PBEsol predicts that the (10-10) face of InAuO2 (space group No. 166) (3.8 Å thick film) has an average DOS within approximately ±0.2 eV of the Fermi level of 0.875 states/eV per atom.
LDA predicts that a film, in (001) orientation, of Al2Cu3 (approximately 10 Å in thickness, {103}-oriented in the parent tetragonal frame, tin in place of the outermost aluminum) (remark: doubtful) has an average DOS within approximately ±0.2 eV of the Fermi level of 0.304 states/eV per atom.
PBEsol gives the (110) face of Hg2K (space group No. 74) (10.8 Å thick film) (remark: doubtful) an average DOS within approximately ±0.2 eV of the Fermi level of 0.448 states/eV per atom.
LDA predicts that the (010) face of TiHfN2 (space group No. 12) (13.9 Å thick film) has an average DOS within approximately ±0.2 eV of the Fermi level of 0.404 states/eV per atom.